Task: estimate the HSE06 result for an O vacancy near the interface of amorphous Hf0.5Zr0.5O2 on amorphous SiO2 (5.6 Å into the amorphous Hf0.5Zr0.5O2 from interface 1, at a site bonded to 3 Zr) (remark: one site in one model; the glass itself may hold the carrier; this method missed its lab check; includes rebonding).
Answer: charge transition level above the a-Hf<sub>0.5</sub>Zr<sub>0.5</sub>O<sub>2</sub> VBM for +1 → 0, at the fixed geometry of the initial charge state 5.31 eV, Franck-Condon relaxation energy in charge state 0 after the vertical transition from +1 0.95 eV, charge transition level above the a-Hf<sub>0.5</sub>Zr<sub>0.5</sub>O<sub>2</sub> VBM for 0 → +1, at the fixed geometry of the initial charge state 3.37 eV, Franck-Condon relaxation energy in charge state +1 after the vertical transition from 0 0.99 eV and ΔQ (+1/0) 15.8 amu^½ Å